An N atom (in C6H17N3Sn; bonded to 2 C and Sn; accepting an H bond from O; one of 3 alike) of the adsorbed product of the step O-Sn(NMe2)3* + H → O-Sn(NMe2)2(NMeCH2)* + H2 (earlier: Sn(NMe2)4 binds at O-H and loses NMe2 as HNMe2) on α-cristobalite SiO2(101) with 4.9 single silanols per nm² (coverage 0.61 per nm²) was studied in r2SCAN on r2SCAN+rVV10 geometries (remark: the product may have lower forms), where its Bader charge of N (ground state) equals -1.24 e and its range of the initial-state N 1s shifts over the like atoms (highest less lowest) equals 0.17 eV.
Within r2SCAN on r2SCAN+rVV10 geometries, an N atom (in C6H19N3Sn; bonded to 2 C and Sn; one of 2 alike) of reacted Sn(NMe2)4 (split into C6H19N3Sn (with H from the slab, on Si) and C2H6N (on Si)) on Si(100)-(2×1), with one OH and one H on each dimer, and every OH on the same side of the row (coverage 0.85 per nm²) (remark: other products may be lower) is found to have a Bader charge of N (ground state) of -1.28 e, a Bader charge of N (with the core hole, counting its charge) of -1.18 e, an adsorbate's gain of Bader electrons with the core hole (which overstates the charge transfer) of 0.33 and a range of the initial-state N 1s shifts over the like atoms (highest less lowest) of 0.20 eV.
Within r2SCAN on r2SCAN+rVV10 geometries, a surface N atom (bonded to 2 H and Si, and to Ta of the adsorbate; donating 2 H bonds to N; level with the adsorbate-free surface's top heavy atom) beside intact adsorbed TaF5 on β-Si₃N₄(0001) slab terminated by 6.0 NH₂ and 6.0 NH per square nanometer of surface (adsorbed at a surface density of 0.67 × 10¹⁴ per cm²) is found to have a Bader charge of N (ground state) of -1.64 e and a Bader charge of N (with the core hole, counting its charge) of -1.46 e.
Within r²SCAN, H in an interstitial position in wurtzite gallium nitride (charge +1, atom: N with 1 H at 1.01 Å and 3 Ga at 1.95 Å, 1.0 Å from the defect) is found to have a Bader charge of N (ground state) of -1.43 e and a change in the Bader charge of N (from the perfect crystal) of 0.18 e.
Within r2SCAN on r2SCAN+rVV10 geometries, an N atom (in C11H24N3Zr, which has no bond to the surface; bonded to H, 2 C and Zr) of reacted ZrCp(NMe2)3 (turned into C11H24N3Zr (with H from the slab, with no bond to the surface)) on Ru(0001) with 1 ML of H in fcc sites (adsorbed at a surface density of 0.99 × 10¹⁴ per cm²) (remark: other products may be lower; the hole is probably overscreened in this small cell; a charge-transfer final state, so the main line may lie higher) is found to have a Bader charge of N (with the core hole, counting its charge) of -1.24 e and an adsorbate's gain of Bader electrons with the core hole (which overstates the charge transfer) of 0.53.
Re on Al's site in wurtzite AlN (P63mc) (charge 0, atom: N with 3 Al at 1.87 to 1.88 Å and 1 Re at 2.01 Å, 2.0 Å from the defect) was studied in r²SCAN, where its Bader charge of N (ground state) equals -2.09 e and its change in the Bader charge of N (from the perfect crystal) equals 0.31 e.
A surface N atom (bonded to 5 Ti, and to B of the adsorbate; 0.2 Å above the adsorbate-free surface's top heavy atom) beside intact adsorbed BCl3 on clean (100) surface of TiN (adsorbed at a surface density of 0.86 × 10¹⁴ per cm²) was studied in r2SCAN on r2SCAN+rVV10 geometries, where its Bader charge of N (ground state) equals -2.04 e and its Bader charge of N (with the core hole, counting its charge) equals -1.64 e.
Within r2SCAN on r2SCAN+rVV10 geometries, an N atom (bonded to 2 C and Sn, and to Rh of the surface; one of 2 alike) of intact adsorbed Sn(NMe2)4 on pristine rhodium (111) substrate (adsorbed at a surface density of 1.01 × 10¹⁴ per cm²) (remark: partly dissociated, with a bond stretched by over 18%; at best metastable, as a reacted form is lower) is found to have a Bader charge of N (ground state) of -1.12 e, a Bader charge of N (with the core hole, counting its charge) of -1.15 e and an adsorbate's gain of Bader electrons with the core hole (which overstates the charge transfer) of 0.77.
A Si atom occupying a Hf lattice site adjacent to a N atom occupying an O lattice site in m-hafnium oxide (charge +3, on the O site with 3 Hf at 2.04 to 2.14 Å, atom: N with 2 O at 1.42 to 1.46 Å, 1 Si at 1.82 Å and 1 Hf at 2.55 Å, part of the defect) was studied in r²SCAN, where its Bader charge of N (ground state) equals -0.38 e.